Within r2SCAN, Zn4RhNi3 (space group Pmmm) is found to have a density of states at the Fermi level of 0.26 per eV per atom. Within r2SCAN, Au9Ag2Cu (space group P4/mmm) is found to have a volume-normalized absorption cross section of a small nanosphere in water (400–700 nm) of 33 μm²/μm³ and a volume-normalized absorption cross section of a small nanosphere in water (700–1350 nm) of 0.77 μm²/μm³. Within r2SCAN, SnP2O7 (space group Pa-3) is found to have a shear modulus of 23.9 GPa, a Young's modulus of 67.1 GPa, a transverse contraction ratio of 0.40, a density of 3.43 g cm⁻³, an inverse volume compressibility of 117 GPa and an AU of 9.3. Within r2SCAN, Al6GaZn8 (space group P-3) is found to have a reflectivity at 450 nm of 87 %, a reflectivity at 550 nm of 87 %, a reflectivity at 633 nm of 87 % and a reflectivity at 650 nm of 87 %. Ir6Sc2C (space group Fm-3m) was studied in r2SCAN, where its main component Vzz of the EFG tensor at Sc equals 0.00 ×10²¹ V/m² and its main component Vzz of the EFG tensor at C equals 0.00 ×10²¹ V/m². Within r2SCAN+rVV10 shifted to the HSE06 gap, C18H12BeN2O2S2 (space group Aea2) is found to have an a-axis refractive index at 589 nm of 2.02, a refractive index at 589 nm for light polarized along b of 2.16 and a n (E ∥ c, λ = 589 nm) of 1.94. Within r2SCAN, CrFeAl (space group I4mm) is found to have an unscreened Drude plasma frequency ħω_p of 3.26 eV, a lowest-energy plasmon of 17.72 eV, an αs (opaque sample) of 46 %, a visible transmittance T_vis at a film thickness of 10 nm of 18 % and an absorptive part ε2 of the interband dielectric function averaged from 800 to 2500 nm of 25. MgSc3O (space group Pm-3m) was studied in r2SCAN, where its compression modulus equals 90 GPa. TaLi2CsSe4 (space group Ama2) was studied in r2SCAN+rVV10, where its minimum Ta–Se interatomic distance equals 2.37 angstrom, its minimum Li–Se interatomic distance equals 2.57 angstrom and its minimum Cs–Se interatomic distance equals 3.74 angstrom. Within r2SCAN, ReCs2F7 (space group C2/c) is found to have a minimum Re–F interatomic distance of 1.94 angstrom and a minimum Cs–F interatomic distance of 2.91 angstrom. Within r2SCAN, C13H12AgN3O3 (space group P-1) is found to have a bandgap (r2SCAN, SOC not included) of 2.01 eV. Within r2SCAN, In2Mg3Ca (space group C2/m) is found to have a reflectivity at 450 nm of 71 %, a reflectivity at 550 nm of 71 %, a reflectivity at 633 nm of 70 % and a reflectivity at 650 nm of 69 %. Pb2CaBa3O6 (space group P-3m1) was studied in r2SCAN, where its mean net atomic charge of Ba from Bader analysis equals 1.53 e, its mean net atomic charge of Ca from Bader analysis equals 1.56 e, its mean net atomic charge of Pb from Bader analysis equals 1.00 e and its mean net atomic charge of O from Bader analysis equals -1.36 e. RuNiCr2 (space group P4/mmm) was studied in r2SCAN, where its 3d-projected local density of states at the Fermi level per eV per chromium atom equals 1.00, its 3d-projected local density of states at the Fermi level per eV per nickel atom equals 0.51 and its 4d-projected local density of states at the Fermi level per eV per ruthenium atom equals 1.10. Within r2SCAN, NbZr4C5 (space group I4/mmm) is found to have a shear modulus of 185 GPa, a Young's modulus of 443 GPa, a transverse contraction ratio of 0.20, a density of 6.78 g cm⁻³, an inverse volume compressibility of 245 GPa and an AU of 0.02. Ca2RhP (space group Amm2) was studied in r2SCAN, where its imaginary part of the interband dielectric function at 3 eV equals 10 and its imaginary part of the interband dielectric function at 5 eV equals 4.7. Sn2NbTi3C2 (space group P3m1) was studied in r2SCAN, where its density of states at the Fermi level with spin-orbit coupling equals 0.50 per eV per atom. Mg2Li3BrO6 (space group C2/m) was studied in r2SCAN shifted to the HSE06 gap, where its refractive index in the long-wavelength limit equals 2.27, its ion-clamped dielectric constant equals 5.16, its n at 589 nm equals 2.41, its long-wavelength Δn equals 0.064, its optical birefringence at 589 nm equals 0.066 and its Abbe no. equals 11. CuIrK2H6 (space group P-3m1) was studied in r2SCAN + SOC, where its Eg (r2SCAN+SOC) equals 1.96 eV. Within r2SCAN, LiLa4AlO8 (space group Cmmm) is found to have a density-of-states mass of conduction electrons of 0.57 m_0, an effective density of states in the conduction band at room temperature of 1.1e+19 cm⁻³, a gap to the next-higher conduction band of 1.57 eV, a hole effective mass of 2.1 m_0, a density of states effective mass of holes of 5.5 m_0 and an effective density of states in the valence band at room temperature of 3.2e+20 cm⁻³. Within r2SCAN, ZnTa4Si (space group P4/mcc) is found to have a mean Bader atomic volume of tantalum of 16.6 Å^3, a mean Bader atomic volume of zinc of 15.0 Å^3 and a mean Bader atomic volume of silicon of 16.1 Å^3. Within r2SCAN, AlPdZr4 (space group I422) is found to have a 11 component of the elastic stiffness tensor in Voigt notation of 157 GPa, a 12 component of the elastic stiffness tensor in Voigt notation of 96.1 GPa, a 13 component of the elastic stiffness tensor in Voigt notation of 98.1 GPa, a 33 component of the elastic stiffness tensor in Voigt notation of 149 GPa, a 44 component of the elastic stiffness tensor in Voigt notation of 23.2 GPa and a 66 component of the elastic stiffness tensor in Voigt notation of 5.2 GPa. CuRh2Ti (space group P4/mmm) was studied in r2SCAN, where its (ρλ)_max (worst transport axis) equals 16.0 ×10⁻¹⁶ Ω m². Pd5Te6 (space group C2/m) was studied in r2SCAN (remark: metallic, and in good metals electrons carry most of the heat), where its electronic thermal conductivity from the Wiedemann–Franz law at room temperature equals 11 W/m-K, its Pugh's ductility index (B/G) equals 3.28, its longitudinal wave velocity equals 3.21 km/s, its transverse speed of sound equals 1.50 km/s, its Debye velocity equals 1.68 km/s, its ΘD equals 174 K and its minimum lattice contribution to the thermal conductivity equals 0.42 W/m-K. GaNd3O6 (space group Cmc21) was studied in r2SCAN, where its main component Vzz of the EFG tensor at Ga equals -3.99 ×10²¹ V/m², its electric field gradient asymmetry η at the gallium nucleus equals 0.34, its abs(CQ) for Ga equals 16.5 MHz and its highest Ga NQR frequency equals 8.41 MHz. AlLuCO (space group P63mc) was studied in r2SCAN, where its occupation n_2p per C atom equals 3.7, its centroid of the occupied C 2p PDOS (E_VBM = 0) equals -2.07 eV, its occupation n_2p per O atom equals 5.0 and its centroid of the occupied O 2p PDOS (E_VBM = 0) equals -5.09 eV. PdSeS (space group C2/m) was studied in r2SCAN, where its V/N equals 21 Å³ per atom. Within r2SCAN, RuTa2Zr2 (space group I4/mmm) is found to have an absorptive part ε2 of the interband dielectric function averaged from 800 to 2500 nm of 42. NaScZrO4 (space group Pmc21) was studied in r2SCAN, where its hole eff. mass (b direction) equals 1.0 m_0, its mh* along a equals 4.0 m_0 and its c-axis hole mass mh,c equals 7.5 m_0. Within r2SCAN, V10Ge3Si3 (space group Fmm2) is found to have a shear modulus of 123 GPa, a Young's modulus of 292 GPa, a transverse contraction ratio of 0.19, a density of 6.31 g cm⁻³, an inverse volume compressibility of 156 GPa and an AU of 0.13. Within r2SCAN, Pt2NbMg (space group P4/mmm) (remark: metallic, and in good metals electrons carry most of the heat) is found to have an electronic thermal conductivity from the Wiedemann–Franz law at room temperature of 74 W/m-K, a Pugh's ductility index (B/G) of 1.82, a longitudinal wave velocity of 4.79 km/s, a transverse speed of sound of 2.70 km/s, a Debye velocity of 3.00 km/s, a ΘD of 356 K and a minimum lattice contribution to the thermal conductivity of 0.90 W/m-K. Zn5PtNi4 (space group P4/mmm) was studied in r2SCAN, where its density of states at the Fermi level with spin-orbit coupling equals 0.28 per eV per atom and its cohesive energy with SOC equals 3.39 eV atom⁻¹.